With r2SCAN with HSE06 band edges, we obtain for Ga vacancy in CaGa2As2 (space group R-3m) (in the growth that favours it most) (remark: further charges may be stable) an E_f(q = 0, EF = E_VBM) of 1.11 eV, an E_f(q = -1, EF = E_VBM) of 1.11 eV, an E_f(q = -2, EF = E_VBM) of 1.14 eV and an E_f(q = -3, EF = E_VBM) of 1.19 eV.